First-principles data

- monoclinic HfO2 (space group P21/c), Ti on Hf's site next to a vacancy of O, charge +1, spin 1/2, on the O site with 3 Hf at a mean 2.08 Å, about C1 symmetry, nucleus: Hf with 7 O at 2.06 to 2.27 Å, 3.32 Å from the atom with the most spin: HSE06 hybrid DFT (remark: hardly checked against measurements for such a metal; the isotropic part lacks core polarization) smallest-magnitude principal value of the ¹⁷⁷Hf hyperfine tensor 10.1 MHz, principal component of A(¹⁷⁷Hf) with the second-largest magnitude 10.7 MHz, largest-magnitude principal value of the ¹⁷⁷Hf hyperfine tensor 11.6 MHz